Computed values

Task: estimate the r²SCAN result for NaVO$_{3}$·H$_{2}$O in P2$_{1}$, no. 4.
Answer: ρ 2.42 g/cm^3 and cohesive energy (E$_{coh}$) 4.67 eV per atom

Task: estimate the r2SCAN+rVV10 result for ScSeCl in Pmmn.
Answer: ρ 3.58 g/cm^3, energy relative to competing phases 13 meV/atom and cohesive energy (E$_{coh}$) 4.94 eV per atom